Relaxed structures from a DFT study of an adlayer of atomic N on Ir(100)

They can include metastable forms and reference structures, such as a clean host or a free molecule. Learned potentials proposed many of the starting structures, and made any amorphous part.

A slab (Ir80N), relaxed in rev-vdW-DF2 with the first 48 atoms held:
81
Lattice="10.9144 0 0 0 10.9144 0 0 0 22.5" pbc="T T F"
Ir 0 0 6
Ir 2.729 0 6
Ir 5.457 0 6
Ir 8.186 0 6
Ir 0 2.729 6
Ir 2.729 2.729 6
Ir 5.457 2.729 6
Ir 8.186 2.729 6
Ir 0 5.457 6
Ir 2.729 5.457 6
Ir 5.457 5.457 6
Ir 8.186 5.457 6
Ir 0 8.186 6
Ir 2.729 8.186 6
Ir 5.457 8.186 6
Ir 8.186 8.186 6
Ir 1.364 1.364 7.929
Ir 4.093 1.364 7.929
Ir 6.822 1.364 7.929
Ir 9.55 1.364 7.929
Ir 1.364 4.093 7.929
Ir 4.093 4.093 7.929
Ir 6.822 4.093 7.929
Ir 9.55 4.093 7.929
Ir 1.364 6.822 7.929
Ir 4.093 6.822 7.929
Ir 6.822 6.822 7.929
Ir 9.55 6.822 7.929
Ir 1.364 9.55 7.929
Ir 4.093 9.55 7.929
Ir 6.822 9.55 7.929
Ir 9.55 9.55 7.929
Ir 0 0 9.859
Ir 2.729 0 9.859
Ir 5.457 0 9.859
Ir 8.186 0 9.859
Ir 0 2.729 9.859
Ir 2.729 2.729 9.859
Ir 5.457 2.729 9.859
Ir 8.186 2.729 9.859
Ir 0 5.457 9.859
Ir 2.729 5.457 9.859
Ir 5.457 5.457 9.859
Ir 8.186 5.457 9.859
Ir 0 8.186 9.859
Ir 2.729 8.186 9.859
Ir 5.457 8.186 9.859
Ir 8.186 8.186 9.859
Ir 9.55 1.365 11.744
Ir 1.376 1.364 11.808
Ir 4.093 1.365 11.825
Ir 6.81 1.364 11.808
Ir 1.359 4.089 11.826
Ir 4.093 4.093 11.821
Ir 6.827 4.089 11.827
Ir 9.55 4.106 11.808
Ir 1.363 6.823 11.821
Ir 4.093 6.822 11.816
Ir 6.822 6.822 11.821
Ir 9.55 6.823 11.825
Ir 9.55 9.54 11.808
Ir 1.359 9.556 11.826
Ir 4.093 9.552 11.821
Ir 6.826 9.556 11.826
Ir 2.725 -0.001 13.639
Ir 2.725 2.727 13.638
Ir 5.46 2.727 13.639
Ir 0 5.454 13.639
Ir 2.73 5.458 13.64
Ir 5.456 5.457 13.64
Ir 8.187 5.455 13.639
Ir 0 8.19 13.638
Ir 2.73 8.184 13.64
Ir 5.456 8.184 13.64
Ir 8.186 8.19 13.638
Ir 5.461 10.913 13.639
Ir 8.199 0.013 13.697
Ir 10.899 0.014 13.7
Ir 8.199 2.715 13.698
Ir 10.902 2.715 13.697
N 9.553 1.362 14.568

A slab (Ir80N), relaxed in rev-vdW-DF2 with the first 48 atoms held:
81
Lattice="10.9144 0 0 0 10.9144 0 0 0 22.5" pbc="T T F"
Ir 0 0 6
Ir 2.729 0 6
Ir 5.457 0 6
Ir 8.186 0 6
Ir 0 2.729 6
Ir 2.729 2.729 6
Ir 5.457 2.729 6
Ir 8.186 2.729 6
Ir 0 5.457 6
Ir 2.729 5.457 6
Ir 5.457 5.457 6
Ir 8.186 5.457 6
Ir 0 8.186 6
Ir 2.729 8.186 6
Ir 5.457 8.186 6
Ir 8.186 8.186 6
Ir 1.364 1.364 7.929
Ir 4.093 1.364 7.929
Ir 6.822 1.364 7.929
Ir 9.55 1.364 7.929
Ir 1.364 4.093 7.929
Ir 4.093 4.093 7.929
Ir 6.822 4.093 7.929
Ir 9.55 4.093 7.929
Ir 1.364 6.822 7.929
Ir 4.093 6.822 7.929
Ir 6.822 6.822 7.929
Ir 9.55 6.822 7.929
Ir 1.364 9.55 7.929
Ir 4.093 9.55 7.929
Ir 6.822 9.55 7.929
Ir 9.55 9.55 7.929
Ir 0 0 9.859
Ir 2.729 0 9.859
Ir 5.457 0 9.859
Ir 8.186 0 9.859
Ir 0 2.729 9.859
Ir 2.729 2.729 9.859
Ir 5.457 2.729 9.859
Ir 8.186 2.729 9.859
Ir 0 5.457 9.859
Ir 2.729 5.457 9.859
Ir 5.457 5.457 9.859
Ir 8.186 5.457 9.859
Ir 0 8.186 9.859
Ir 2.729 8.186 9.859
Ir 5.457 8.186 9.859
Ir 8.186 8.186 9.859
Ir 1.364 1.367 11.823
Ir 4.1 1.375 11.828
Ir 6.821 1.36 11.832
Ir 9.542 1.376 11.827
Ir 1.364 4.09 11.823
Ir 4.1 4.082 11.828
Ir 6.821 4.097 11.832
Ir 9.542 4.082 11.828
Ir 1.364 6.818 11.812
Ir 4.085 6.817 11.802
Ir 6.821 6.82 11.806
Ir 9.557 6.817 11.802
Ir 1.364 9.554 11.812
Ir 4.085 9.554 11.802
Ir 6.821 9.551 11.806
Ir 9.557 9.554 11.802
Ir -0.001 2.728 13.638
Ir 2.731 2.728 13.638
Ir 0.001 5.465 13.637
Ir 2.729 5.465 13.637
Ir 5.451 5.5 13.636
Ir 8.193 5.5 13.636
Ir 2.731 8.186 13.629
Ir 5.457 8.185 13.627
Ir 8.186 8.186 13.627
Ir 10.913 8.186 13.628
Ir 0.001 10.907 13.637
Ir 2.729 10.906 13.637
Ir 5.45 10.872 13.635
Ir 8.193 10.872 13.636
Ir 5.359 2.729 13.802
Ir 8.286 2.728 13.804
N 6.821 2.728 14.915

A slab (Ir80N4), relaxed in rev-vdW-DF2 with the first 48 atoms held:
84
Lattice="10.9144 0 0 0 10.9144 0 0 0 22.5" pbc="T T F"
Ir 0 0 6
Ir 2.729 0 6
Ir 5.457 0 6
Ir 8.186 0 6
Ir 0 2.729 6
Ir 2.729 2.729 6
Ir 5.457 2.729 6
Ir 8.186 2.729 6
Ir 0 5.457 6
Ir 2.729 5.457 6
Ir 5.457 5.457 6
Ir 8.186 5.457 6
Ir 0 8.186 6
Ir 2.729 8.186 6
Ir 5.457 8.186 6
Ir 8.186 8.186 6
Ir 1.364 1.364 7.929
Ir 4.093 1.364 7.929
Ir 6.822 1.364 7.929
Ir 9.55 1.364 7.929
Ir 1.364 4.093 7.929
Ir 4.093 4.093 7.929
Ir 6.822 4.093 7.929
Ir 9.55 4.093 7.929
Ir 1.364 6.822 7.929
Ir 4.093 6.822 7.929
Ir 6.822 6.822 7.929
Ir 9.55 6.822 7.929
Ir 1.364 9.55 7.929
Ir 4.093 9.55 7.929
Ir 6.822 9.55 7.929
Ir 9.55 9.55 7.929
Ir 0 0 9.859
Ir 2.729 0 9.859
Ir 5.457 0 9.859
Ir 8.186 0 9.859
Ir 0 2.729 9.859
Ir 2.729 2.729 9.859
Ir 5.457 2.729 9.859
Ir 8.186 2.729 9.859
Ir 0 5.457 9.859
Ir 2.729 5.457 9.859
Ir 5.457 5.457 9.859
Ir 8.186 5.457 9.859
Ir 0 8.186 9.859
Ir 2.729 8.186 9.859
Ir 5.457 8.186 9.859
Ir 8.186 8.186 9.859
Ir 4.093 1.364 11.743
Ir 9.55 1.364 11.742
Ir 1.364 6.822 11.742
Ir 6.821 6.822 11.742
Ir 1.364 1.364 11.796
Ir 6.822 1.364 11.796
Ir 1.364 4.066 11.819
Ir 4.093 4.12 11.818
Ir 6.822 4.066 11.818
Ir 9.55 4.12 11.818
Ir 4.093 6.822 11.796
Ir 9.55 6.822 11.796
Ir 4.093 9.523 11.818
Ir 9.55 9.523 11.818
Ir 1.364 9.577 11.818
Ir 6.822 9.577 11.819
Ir 2.744 0.01 13.691
Ir 5.44 0.011 13.692
Ir 8.202 0.011 13.691
Ir 10.898 0.01 13.692
Ir 2.744 2.718 13.692
Ir 5.44 2.718 13.692
Ir 8.202 2.718 13.691
Ir 10.897 2.718 13.692
Ir 0.017 5.468 13.692
Ir 2.712 5.468 13.692
Ir 5.473 5.468 13.692
Ir 8.169 5.468 13.692
Ir 0.017 8.175 13.692
Ir 2.712 8.175 13.692
Ir 5.473 8.175 13.692
Ir 8.169 8.175 13.692
N 4.093 1.364 14.556
N 9.551 1.364 14.556
N 1.365 6.821 14.556
N 6.821 6.822 14.556

A slab (Ir80N4), relaxed in rev-vdW-DF2 with the first 48 atoms held:
84
Lattice="10.9144 0 0 0 10.9144 0 0 0 22.5" pbc="T T F"
Ir 0 0 6
Ir 2.729 0 6
Ir 5.457 0 6
Ir 8.186 0 6
Ir 0 2.729 6
Ir 2.729 2.729 6
Ir 5.457 2.729 6
Ir 8.186 2.729 6
Ir 0 5.457 6
Ir 2.729 5.457 6
Ir 5.457 5.457 6
Ir 8.186 5.457 6
Ir 0 8.186 6
Ir 2.729 8.186 6
Ir 5.457 8.186 6
Ir 8.186 8.186 6
Ir 1.364 1.364 7.929
Ir 4.093 1.364 7.929
Ir 6.822 1.364 7.929
Ir 9.55 1.364 7.929
Ir 1.364 4.093 7.929
Ir 4.093 4.093 7.929
Ir 6.822 4.093 7.929
Ir 9.55 4.093 7.929
Ir 1.364 6.822 7.929
Ir 4.093 6.822 7.929
Ir 6.822 6.822 7.929
Ir 9.55 6.822 7.929
Ir 1.364 9.55 7.929
Ir 4.093 9.55 7.929
Ir 6.822 9.55 7.929
Ir 9.55 9.55 7.929
Ir 0 0 9.859
Ir 2.729 0 9.859
Ir 5.457 0 9.859
Ir 8.186 0 9.859
Ir 0 2.729 9.859
Ir 2.729 2.729 9.859
Ir 5.457 2.729 9.859
Ir 8.186 2.729 9.859
Ir 0 5.457 9.859
Ir 2.729 5.457 9.859
Ir 5.457 5.457 9.859
Ir 8.186 5.457 9.859
Ir 0 8.186 9.859
Ir 2.729 8.186 9.859
Ir 5.457 8.186 9.859
Ir 8.186 8.186 9.859
Ir 1.364 4.093 11.74
Ir 6.821 4.093 11.74
Ir 1.364 9.55 11.74
Ir 6.822 9.55 11.739
Ir 1.364 1.365 11.797
Ir 4.093 1.364 11.842
Ir 6.821 1.364 11.797
Ir 9.55 1.364 11.842
Ir 4.093 4.093 11.797
Ir 9.55 4.093 11.798
Ir 1.364 6.822 11.797
Ir 4.093 6.821 11.842
Ir 6.821 6.821 11.797
Ir 9.55 6.822 11.843
Ir 4.093 9.55 11.797
Ir 9.55 9.55 11.797
Ir 0.012 2.739 13.692
Ir 2.717 2.74 13.693
Ir 5.469 2.74 13.693
Ir 8.174 2.74 13.693
Ir 0.012 5.445 13.693
Ir 2.717 5.445 13.693
Ir 5.468 5.446 13.692
Ir 8.174 5.445 13.692
Ir 0.012 8.198 13.693
Ir 2.718 8.197 13.692
Ir 5.468 8.197 13.692
Ir 8.174 8.198 13.693
Ir 0.012 10.904 13.693
Ir 2.718 10.902 13.693
Ir 5.469 10.903 13.693
Ir 8.175 10.904 13.692
N 1.365 4.094 14.549
N 6.821 4.091 14.549
N 1.364 9.55 14.549
N 6.821 9.551 14.548

A slab (Ir80N4), relaxed in rev-vdW-DF2 with the first 48 atoms held:
84
Lattice="10.9144 0 0 0 10.9144 0 0 0 22.5" pbc="T T F"
Ir 0 0 6
Ir 2.729 0 6
Ir 5.457 0 6
Ir 8.186 0 6
Ir 0 2.729 6
Ir 2.729 2.729 6
Ir 5.457 2.729 6
Ir 8.186 2.729 6
Ir 0 5.457 6
Ir 2.729 5.457 6
Ir 5.457 5.457 6
Ir 8.186 5.457 6
Ir 0 8.186 6
Ir 2.729 8.186 6
Ir 5.457 8.186 6
Ir 8.186 8.186 6
Ir 1.364 1.364 7.929
Ir 4.093 1.364 7.929
Ir 6.822 1.364 7.929
Ir 9.55 1.364 7.929
Ir 1.364 4.093 7.929
Ir 4.093 4.093 7.929
Ir 6.822 4.093 7.929
Ir 9.55 4.093 7.929
Ir 1.364 6.822 7.929
Ir 4.093 6.822 7.929
Ir 6.822 6.822 7.929
Ir 9.55 6.822 7.929
Ir 1.364 9.55 7.929
Ir 4.093 9.55 7.929
Ir 6.822 9.55 7.929
Ir 9.55 9.55 7.929
Ir 0 0 9.859
Ir 2.729 0 9.859
Ir 5.457 0 9.859
Ir 8.186 0 9.859
Ir 0 2.729 9.859
Ir 2.729 2.729 9.859
Ir 5.457 2.729 9.859
Ir 8.186 2.729 9.859
Ir 0 5.457 9.859
Ir 2.729 5.457 9.859
Ir 5.457 5.457 9.859
Ir 8.186 5.457 9.859
Ir 0 8.186 9.859
Ir 2.729 8.186 9.859
Ir 5.457 8.186 9.859
Ir 8.186 8.186 9.859
Ir 6.826 1.358 11.744
Ir 4.086 4.098 11.746
Ir 9.544 6.816 11.746
Ir 1.369 9.556 11.744
Ir 1.378 1.397 11.82
Ir 4.083 1.354 11.797
Ir 9.581 1.353 11.819
Ir 1.333 4.106 11.821
Ir 6.83 4.101 11.797
Ir 9.538 4.063 11.82
Ir 1.373 6.813 11.797
Ir 6.791 6.808 11.821
Ir 4.081 6.851 11.82
Ir 6.835 9.518 11.821
Ir 4.124 9.562 11.82
Ir 9.541 9.56 11.797
Ir 0 2.732 13.636
Ir 5.458 8.183 13.636
Ir 2.757 0.029 13.666
Ir 5.509 0.033 13.695
Ir 8.15 2.675 13.695
Ir 2.768 2.789 13.699
Ir 5.395 5.416 13.699
Ir 8.148 5.42 13.657
Ir 2.691 5.494 13.658
Ir 10.852 5.5 13.699
Ir 8.226 8.125 13.699
Ir 2.694 8.239 13.694
Ir 0.051 10.882 13.694
Ir 8.214 10.885 13.666
Ir 5.462 2.721 13.825
Ir 0.006 8.195 13.826
N 6.801 1.385 14.587
N 4.138 4.046 14.591
N 9.598 6.87 14.592
N 1.345 9.531 14.587

A slab (Ir80N4), relaxed in rev-vdW-DF2 with the first 48 atoms held:
84
Lattice="10.9144 0 0 0 10.9144 0 0 0 22.5" pbc="T T F"
Ir 0 0 6
Ir 2.729 0 6
Ir 5.457 0 6
Ir 8.186 0 6
Ir 0 2.729 6
Ir 2.729 2.729 6
Ir 5.457 2.729 6
Ir 8.186 2.729 6
Ir 0 5.457 6
Ir 2.729 5.457 6
Ir 5.457 5.457 6
Ir 8.186 5.457 6
Ir 0 8.186 6
Ir 2.729 8.186 6
Ir 5.457 8.186 6
Ir 8.186 8.186 6
Ir 1.364 1.364 7.929
Ir 4.093 1.364 7.929
Ir 6.822 1.364 7.929
Ir 9.55 1.364 7.929
Ir 1.364 4.093 7.929
Ir 4.093 4.093 7.929
Ir 6.822 4.093 7.929
Ir 9.55 4.093 7.929
Ir 1.364 6.822 7.929
Ir 4.093 6.822 7.929
Ir 6.822 6.822 7.929
Ir 9.55 6.822 7.929
Ir 1.364 9.55 7.929
Ir 4.093 9.55 7.929
Ir 6.822 9.55 7.929
Ir 9.55 9.55 7.929
Ir 0 0 9.859
Ir 2.729 0 9.859
Ir 5.457 0 9.859
Ir 8.186 0 9.859
Ir 0 2.729 9.859
Ir 2.729 2.729 9.859
Ir 5.457 2.729 9.859
Ir 8.186 2.729 9.859
Ir 0 5.457 9.859
Ir 2.729 5.457 9.859
Ir 5.457 5.457 9.859
Ir 8.186 5.457 9.859
Ir 0 8.186 9.859
Ir 2.729 8.186 9.859
Ir 5.457 8.186 9.859
Ir 8.186 8.186 9.859
Ir 9.544 1.357 11.747
Ir 4.095 4.093 11.739
Ir 9.544 6.829 11.747
Ir 4.098 1.344 11.811
Ir 1.388 1.373 11.812
Ir 6.799 1.387 11.8
Ir 1.343 4.093 11.813
Ir 6.848 4.093 11.819
Ir 9.552 4.093 11.797
Ir 1.388 6.813 11.813
Ir 4.098 6.842 11.811
Ir 6.799 6.799 11.8
Ir 1.349 9.55 11.842
Ir 4.072 9.55 11.812
Ir 6.835 9.55 11.759
Ir 9.561 9.55 11.783
Ir 2.726 0.003 13.634
Ir 2.726 8.183 13.634
Ir 10.881 0.021 13.69
Ir 0.002 2.724 13.684
Ir 2.744 2.746 13.694
Ir 5.448 2.744 13.688
Ir 8.207 2.696 13.692
Ir 2.745 5.44 13.694
Ir 5.448 5.442 13.688
Ir 0.002 5.462 13.684
Ir 8.207 5.49 13.692
Ir 5.477 8.194 13.685
Ir 10.881 8.164 13.69
Ir 5.477 10.907 13.685
Ir 8.177 8.201 13.793
Ir 8.177 10.899 13.793
N 9.547 1.37 14.565
N 4.087 4.093 14.56
N 9.547 6.816 14.565
N 6.801 9.55 14.59

A slab (Ir80N6), relaxed in rev-vdW-DF2 with the first 48 atoms held:
86
Lattice="10.9144 0 0 0 10.9144 0 0 0 22.5" pbc="T T F"
Ir 0 0 6
Ir 2.729 0 6
Ir 5.457 0 6
Ir 8.186 0 6
Ir 0 2.729 6
Ir 2.729 2.729 6
Ir 5.457 2.729 6
Ir 8.186 2.729 6
Ir 0 5.457 6
Ir 2.729 5.457 6
Ir 5.457 5.457 6
Ir 8.186 5.457 6
Ir 0 8.186 6
Ir 2.729 8.186 6
Ir 5.457 8.186 6
Ir 8.186 8.186 6
Ir 1.364 1.364 7.929
Ir 4.093 1.364 7.929
Ir 6.822 1.364 7.929
Ir 9.55 1.364 7.929
Ir 1.364 4.093 7.929
Ir 4.093 4.093 7.929
Ir 6.822 4.093 7.929
Ir 9.55 4.093 7.929
Ir 1.364 6.822 7.929
Ir 4.093 6.822 7.929
Ir 6.822 6.822 7.929
Ir 9.55 6.822 7.929
Ir 1.364 9.55 7.929
Ir 4.093 9.55 7.929
Ir 6.822 9.55 7.929
Ir 9.55 9.55 7.929
Ir 0 0 9.859
Ir 2.729 0 9.859
Ir 5.457 0 9.859
Ir 8.186 0 9.859
Ir 0 2.729 9.859
Ir 2.729 2.729 9.859
Ir 5.457 2.729 9.859
Ir 8.186 2.729 9.859
Ir 0 5.457 9.859
Ir 2.729 5.457 9.859
Ir 5.457 5.457 9.859
Ir 8.186 5.457 9.859
Ir 0 8.186 9.859
Ir 2.729 8.186 9.859
Ir 5.457 8.186 9.859
Ir 8.186 8.186 9.859
Ir 1.364 4.093 11.743
Ir 6.821 4.093 11.742
Ir 1.364 9.55 11.743
Ir 6.821 9.55 11.743
Ir 1.346 1.364 11.786
Ir 4.093 1.364 11.768
Ir 6.84 1.364 11.786
Ir 4.093 4.111 11.786
Ir 9.55 4.074 11.786
Ir 1.383 6.822 11.786
Ir 6.803 6.821 11.786
Ir 9.55 6.822 11.768
Ir 4.093 9.532 11.786
Ir 9.55 9.569 11.786
Ir 9.55 1.364 11.856
Ir 4.093 6.822 11.855
Ir 0.03 2.759 13.69
Ir 8.155 2.759 13.69
Ir 2.698 5.427 13.69
Ir 5.487 5.427 13.691
Ir 2.698 8.216 13.691
Ir 5.487 8.216 13.691
Ir 0.03 10.884 13.69
Ir 8.156 10.884 13.69
Ir 2.741 0.013 13.769
Ir 5.444 0.013 13.77
Ir 2.741 2.716 13.769
Ir 5.444 2.716 13.77
Ir 8.199 5.471 13.769
Ir 10.901 5.47 13.77
Ir 8.198 8.173 13.769
Ir 10.9 8.173 13.769
N 4.092 1.365 14.602
N 1.364 4.094 14.565
N 6.818 4.094 14.564
N 9.549 6.821 14.602
N 1.364 9.549 14.564
N 6.818 9.55 14.564

A slab (Ir80N6), relaxed in rev-vdW-DF2 with the first 48 atoms held:
86
Lattice="10.9144 0 0 0 10.9144 0 0 0 22.5" pbc="T T F"
Ir 0 0 6
Ir 2.729 0 6
Ir 5.457 0 6
Ir 8.186 0 6
Ir 0 2.729 6
Ir 2.729 2.729 6
Ir 5.457 2.729 6
Ir 8.186 2.729 6
Ir 0 5.457 6
Ir 2.729 5.457 6
Ir 5.457 5.457 6
Ir 8.186 5.457 6
Ir 0 8.186 6
Ir 2.729 8.186 6
Ir 5.457 8.186 6
Ir 8.186 8.186 6
Ir 1.364 1.364 7.929
Ir 4.093 1.364 7.929
Ir 6.822 1.364 7.929
Ir 9.55 1.364 7.929
Ir 1.364 4.093 7.929
Ir 4.093 4.093 7.929
Ir 6.822 4.093 7.929
Ir 9.55 4.093 7.929
Ir 1.364 6.822 7.929
Ir 4.093 6.822 7.929
Ir 6.822 6.822 7.929
Ir 9.55 6.822 7.929
Ir 1.364 9.55 7.929
Ir 4.093 9.55 7.929
Ir 6.822 9.55 7.929
Ir 9.55 9.55 7.929
Ir 0 0 9.859
Ir 2.729 0 9.859
Ir 5.457 0 9.859
Ir 8.186 0 9.859
Ir 0 2.729 9.859
Ir 2.729 2.729 9.859
Ir 5.457 2.729 9.859
Ir 8.186 2.729 9.859
Ir 0 5.457 9.859
Ir 2.729 5.457 9.859
Ir 5.457 5.457 9.859
Ir 8.186 5.457 9.859
Ir 0 8.186 9.859
Ir 2.729 8.186 9.859
Ir 5.457 8.186 9.859
Ir 8.186 8.186 9.859
Ir 1.373 4.089 11.74
Ir 1.373 9.547 11.74
Ir 4.091 1.342 11.752
Ir 1.357 1.371 11.829
Ir 6.83 1.365 11.784
Ir 9.573 1.375 11.768
Ir 4.102 4.087 11.813
Ir 6.814 4.097 11.786
Ir 9.529 4.093 11.803
Ir 1.357 6.828 11.83
Ir 4.091 6.799 11.752
Ir 6.829 6.822 11.784
Ir 9.573 6.832 11.767
Ir 4.102 9.545 11.813
Ir 6.814 9.555 11.786
Ir 9.529 9.551 11.802
Ir 5.341 0.045 13.724
Ir 2.886 2.499 13.743
Ir 8.29 2.707 13.735
Ir 5.551 2.792 13.724
Ir 0.16 2.97 13.733
Ir 2.555 5.242 13.744
Ir 8.143 5.398 13.701
Ir 5.34 5.503 13.725
Ir 2.887 7.956 13.743
Ir 5.552 8.249 13.724
Ir 8.29 8.164 13.734
Ir 0.161 8.428 13.733
Ir 2.555 10.699 13.744
Ir 8.143 10.856 13.701
Ir 10.765 0.314 13.963
Ir 10.764 5.771 13.964
N 4.378 1.54 14.648
N 4.379 6.999 14.648
N 9.15 1.224 14.745
N 1.046 4.419 14.704
N 9.149 6.681 14.745
N 1.047 9.876 14.704

A slab (Ir80N6), relaxed in rev-vdW-DF2 with the first 48 atoms held:
86
Lattice="10.9144 0 0 0 10.9144 0 0 0 22.5" pbc="T T F"
Ir 0 0 6
Ir 2.729 0 6
Ir 5.457 0 6
Ir 8.186 0 6
Ir 0 2.729 6
Ir 2.729 2.729 6
Ir 5.457 2.729 6
Ir 8.186 2.729 6
Ir 0 5.457 6
Ir 2.729 5.457 6
Ir 5.457 5.457 6
Ir 8.186 5.457 6
Ir 0 8.186 6
Ir 2.729 8.186 6
Ir 5.457 8.186 6
Ir 8.186 8.186 6
Ir 1.364 1.364 7.929
Ir 4.093 1.364 7.929
Ir 6.822 1.364 7.929
Ir 9.55 1.364 7.929
Ir 1.364 4.093 7.929
Ir 4.093 4.093 7.929
Ir 6.822 4.093 7.929
Ir 9.55 4.093 7.929
Ir 1.364 6.822 7.929
Ir 4.093 6.822 7.929
Ir 6.822 6.822 7.929
Ir 9.55 6.822 7.929
Ir 1.364 9.55 7.929
Ir 4.093 9.55 7.929
Ir 6.822 9.55 7.929
Ir 9.55 9.55 7.929
Ir 0 0 9.859
Ir 2.729 0 9.859
Ir 5.457 0 9.859
Ir 8.186 0 9.859
Ir 0 2.729 9.859
Ir 2.729 2.729 9.859
Ir 5.457 2.729 9.859
Ir 8.186 2.729 9.859
Ir 0 5.457 9.859
Ir 2.729 5.457 9.859
Ir 5.457 5.457 9.859
Ir 8.186 5.457 9.859
Ir 0 8.186 9.859
Ir 2.729 8.186 9.859
Ir 5.457 8.186 9.859
Ir 8.186 8.186 9.859
Ir 1.364 1.364 11.77
Ir 4.081 1.364 11.752
Ir 6.821 1.364 11.796
Ir 9.562 1.364 11.752
Ir 1.364 4.093 11.778
Ir 4.111 4.093 11.783
Ir 6.821 4.093 11.837
Ir 9.532 4.093 11.783
Ir 1.364 6.822 11.77
Ir 4.081 6.822 11.751
Ir 6.822 6.821 11.796
Ir 9.562 6.822 11.752
Ir 1.365 9.55 11.779
Ir 4.112 9.55 11.783
Ir 6.822 9.55 11.836
Ir 9.532 9.55 11.783
Ir 5.439 0.01 13.687
Ir 8.204 0.009 13.687
Ir 5.438 2.719 13.687
Ir 8.205 2.719 13.687
Ir 5.438 5.467 13.687
Ir 8.205 5.467 13.687
Ir 5.44 8.177 13.687
Ir 8.206 8.176 13.687
Ir 0.005 0.002 13.775
Ir 2.723 0 13.775
Ir 0.006 2.728 13.775
Ir 2.723 2.727 13.774
Ir 0.006 5.458 13.775
Ir 2.722 5.458 13.774
Ir 0.007 8.185 13.774
Ir 2.724 8.184 13.775
N 4.114 1.363 14.566
N 9.53 1.365 14.566
N 1.362 4.093 14.602
N 4.113 6.822 14.566
N 9.528 6.822 14.566
N 1.365 9.55 14.602

A slab (Ir80N6), relaxed in rev-vdW-DF2 with the first 48 atoms held:
86
Lattice="10.9144 0 0 0 10.9144 0 0 0 22.5" pbc="T T F"
Ir 0 0 6
Ir 2.729 0 6
Ir 5.457 0 6
Ir 8.186 0 6
Ir 0 2.729 6
Ir 2.729 2.729 6
Ir 5.457 2.729 6
Ir 8.186 2.729 6
Ir 0 5.457 6
Ir 2.729 5.457 6
Ir 5.457 5.457 6
Ir 8.186 5.457 6
Ir 0 8.186 6
Ir 2.729 8.186 6
Ir 5.457 8.186 6
Ir 8.186 8.186 6
Ir 1.364 1.364 7.929
Ir 4.093 1.364 7.929
Ir 6.822 1.364 7.929
Ir 9.55 1.364 7.929
Ir 1.364 4.093 7.929
Ir 4.093 4.093 7.929
Ir 6.822 4.093 7.929
Ir 9.55 4.093 7.929
Ir 1.364 6.822 7.929
Ir 4.093 6.822 7.929
Ir 6.822 6.822 7.929
Ir 9.55 6.822 7.929
Ir 1.364 9.55 7.929
Ir 4.093 9.55 7.929
Ir 6.822 9.55 7.929
Ir 9.55 9.55 7.929
Ir 0 0 9.859
Ir 2.729 0 9.859
Ir 5.457 0 9.859
Ir 8.186 0 9.859
Ir 0 2.729 9.859
Ir 2.729 2.729 9.859
Ir 5.457 2.729 9.859
Ir 8.186 2.729 9.859
Ir 0 5.457 9.859
Ir 2.729 5.457 9.859
Ir 5.457 5.457 9.859
Ir 8.186 5.457 9.859
Ir 0 8.186 9.859
Ir 2.729 8.186 9.859
Ir 5.457 8.186 9.859
Ir 8.186 8.186 9.859
Ir 1.354 4.103 11.742
Ir 1.376 9.54 11.742
Ir 1.364 1.364 11.813
Ir 4.076 1.351 11.765
Ir 6.822 1.364 11.786
Ir 9.567 1.377 11.765
Ir 4.114 4.088 11.801
Ir 6.829 4.091 11.783
Ir 9.54 4.097 11.819
Ir 1.364 6.821 11.841
Ir 4.086 6.801 11.751
Ir 6.821 6.822 11.779
Ir 9.556 6.841 11.751
Ir 4.103 9.547 11.818
Ir 6.814 9.552 11.783
Ir 9.529 9.555 11.8
Ir 5.345 0.034 13.734
Ir 8.297 2.695 13.734
Ir 5.506 2.784 13.699
Ir 0.159 2.947 13.741
Ir 2.554 5.235 13.735
Ir 8.09 5.386 13.729
Ir 5.348 5.498 13.724
Ir 8.295 8.146 13.723
Ir 5.554 8.257 13.729
Ir 0.173 8.41 13.735
Ir 2.57 10.697 13.74
Ir 8.137 10.859 13.699
Ir 10.749 5.714 13.76
Ir 2.893 7.93 13.759
Ir 10.766 0.271 13.933
Ir 2.876 2.461 13.931
N 9.177 1.208 14.736
N 4.464 1.52 14.735
N 1.659 3.788 14.696
N 9.238 6.653 14.654
N 4.405 6.991 14.654
N 1.069 9.857 14.696
